According to PBEsol with a finer k-mesh on r2SCAN+rVV10 geometries, a shorted capacitor of polar (Pca21) Hf0.5Zr0.5O2 (001) between V-ended VN(111) electrodes (8 cation planes thick, ordered alloy, rock-salt VN strained to fit the film, abrupt single-domain model, polarization counted from cubic fluorite, polarized from bottom to top, with one O moved from the film's outermost layer into the electrode at the top interface, one per 79 Å², neutral cell) (remark: the same calculation in r2SCAN+rVV10 missed its lab check; an electrode reconstructed; the vacancy moved or changed its form; the defect may be spread over several sites; includes a change in the film far from the defect) has an energy to remove that O from the film and insert it into the electrode of 1.45 eV.
According to PBEsol with a finer k-mesh on r2SCAN+rVV10 geometries, a short-circuited metal-ferroelectric-metal capacitor with (001)-oriented Pca21 HfO2 and NiSi2(110) electrodes (8 cation planes thick, fluorite-type NiSi2 strained to fit the film, abrupt single-domain model, polarization counted from cubic fluorite, polarized from bottom to top, with one O moved from the film's outermost layer into the electrode at the bottom interface, one per 79 Å², neutral cell) (remark: the same calculation in r2SCAN+rVV10 missed its lab check) has an energy to remove that O from the film and insert it into the electrode of 2.57 eV.
According to PBEsol with a finer k-mesh on r2SCAN+rVV10 geometries, a short-circuited Cr(110)/Hf0.5Zr0.5O2(001)/Cr(110) capacitor with a polar Pca2_1 film (8 cation planes thick, ordered alloy, bcc Cr strained to fit the film, abrupt single-domain model, polarization counted from cubic fluorite, polarized from bottom to top, with one O moved from the film's outermost layer into the electrode at the top interface, one per 79 Å², neutral cell) (remark: the same calculation in r2SCAN+rVV10 missed its lab check; the electrode is strained by up to 5.4%) has an energy to remove that O from the film and insert it into the electrode of 2.70 eV.
According to spin-polarized r2SCAN+rVV10 on geometries relaxed without spin, a short-circuited metal-ferroelectric-metal capacitor with (001)-oriented Pca21 ZrO2 and RuAl(110) electrodes (8 cation planes thick, CsCl-type RuAl strained to fit the film, abrupt single-domain model, polarization counted from cubic fluorite, polarized from bottom to top, with one O moved from the film's outermost layer into the electrode at the bottom interface, one per 80 Å², neutral cell) (remark: the same calculation in r2SCAN+rVV10 missed its lab check) has an energy to remove that O from the film and insert it into the electrode of 2.24 eV.